Computed values

Mg2Pd3In (P-3m1); r2SCAN; ε2 at 3 eV excluding the intraband (Drude) term 5.6; ε2 at 5 eV excluding the intraband (Drude) term 4.9
SrMgIn2 (Pnma); r2SCAN; ε2 at 0.5 eV excluding the intraband (Drude) term 47; ε2 at 0.75 eV excluding the intraband (Drude) term 30; ε2 at 1 eV excluding the intraband (Drude) term 29; ε2 at 1.25 eV excluding the intraband (Drude) term 38; ε2 at 1.5 eV excluding the intraband (Drude) term 44; ε2 at 2 eV excluding the intraband (Drude) term 34
Sr2ScPt4Sn3 (P-4m2); r2SCAN; ε2 at 0.5 eV excluding the intraband (Drude) term 68; ε2 at 0.75 eV excluding the intraband (Drude) term 53; ε2 at 1 eV excluding the intraband (Drude) term 35; ε2 at 1.25 eV excluding the intraband (Drude) term 21; ε2 at 1.5 eV excluding the intraband (Drude) term 18; ε2 at 2 eV excluding the intraband (Drude) term 7.9
YIr2GaSi (P4/nmm); r2SCAN; ε2 at 3 eV excluding the intraband (Drude) term 12; ε2 at 5 eV excluding the intraband (Drude) term 7.4
Sc2Ni2In (P4/mbm); r2SCAN; ε2 at 3 eV excluding the intraband (Drude) term 15; ε2 at 5 eV excluding the intraband (Drude) term 7.3
Ca2MgSnN (P4/mmm); r2SCAN; ε2 at 3 eV excluding the intraband (Drude) term 14; ε2 at 5 eV excluding the intraband (Drude) term 5.9
CrMn2Co (Fm-3m); r2SCAN; ε2 at 0.5 eV excluding the intraband (Drude) term 25; ε2 at 0.75 eV excluding the intraband (Drude) term 14; ε2 at 1 eV excluding the intraband (Drude) term 11; ε2 at 1.25 eV excluding the intraband (Drude) term 9.3; ε2 at 1.5 eV excluding the intraband (Drude) term 14; ε2 at 2 eV excluding the intraband (Drude) term 28
HfV4Mo (F-43m); r2SCAN; ε2 at 3 eV excluding the intraband (Drude) term 20; ε2 at 5 eV excluding the intraband (Drude) term 9.6
LiCa2Pt4Ge3 (P-4m2); r2SCAN; ε2 at 0.5 eV excluding the intraband (Drude) term 52; ε2 at 0.75 eV excluding the intraband (Drude) term 44; ε2 at 1 eV excluding the intraband (Drude) term 27; ε2 at 1.25 eV excluding the intraband (Drude) term 28; ε2 at 1.5 eV excluding the intraband (Drude) term 24; ε2 at 2 eV excluding the intraband (Drude) term 11
La2MgRh3Sn4 (P-4m2); r2SCAN; ε2 at 0.5 eV excluding the intraband (Drude) term 71; ε2 at 0.75 eV excluding the intraband (Drude) term 39; ε2 at 1 eV excluding the intraband (Drude) term 30; ε2 at 1.25 eV excluding the intraband (Drude) term 19; ε2 at 1.5 eV excluding the intraband (Drude) term 14; ε2 at 2 eV excluding the intraband (Drude) term 12
La3RhIn5 (P-62m); r2SCAN; ε2 at 0.5 eV excluding the intraband (Drude) term 31; ε2 at 0.75 eV excluding the intraband (Drude) term 30; ε2 at 1 eV excluding the intraband (Drude) term 26; ε2 at 1.25 eV excluding the intraband (Drude) term 33; ε2 at 1.5 eV excluding the intraband (Drude) term 27; ε2 at 2 eV excluding the intraband (Drude) term 22
Nb7B6C3 (Cmmm); r2SCAN; ε2 at 3 eV excluding the intraband (Drude) term 16; ε2 at 5 eV excluding the intraband (Drude) term 12
LaMgNiAl (Cmc21); r2SCAN; ε2 at 0.5 eV excluding the intraband (Drude) term 54; ε2 at 0.75 eV excluding the intraband (Drude) term 42; ε2 at 1 eV excluding the intraband (Drude) term 33; ε2 at 1.25 eV excluding the intraband (Drude) term 28; ε2 at 1.5 eV excluding the intraband (Drude) term 26; ε2 at 2 eV excluding the intraband (Drude) term 26
Ag7Au5 (Pmm2); r2SCAN; ε2 at 0.5 eV excluding the intraband (Drude) term 64; ε2 at 0.75 eV excluding the intraband (Drude) term 18; ε2 at 1 eV excluding the intraband (Drude) term 7.5; ε2 at 1.25 eV excluding the intraband (Drude) term 3.7; ε2 at 1.5 eV excluding the intraband (Drude) term 2.1; ε2 at 2 eV excluding the intraband (Drude) term 0.91
InNb2S4 (Imm2); r2SCAN; ε2 at 0.5 eV excluding the intraband (Drude) term 5.7; ε2 at 0.75 eV excluding the intraband (Drude) term 5.9; ε2 at 1 eV excluding the intraband (Drude) term 4.9; ε2 at 1.25 eV excluding the intraband (Drude) term 3.3; ε2 at 1.5 eV excluding the intraband (Drude) term 2.0; ε2 at 2 eV excluding the intraband (Drude) term 5.0
SrSeF (Immm); r2SCAN; ε2 at 3 eV excluding the intraband (Drude) term 2.6; ε2 at 5 eV excluding the intraband (Drude) term 2.7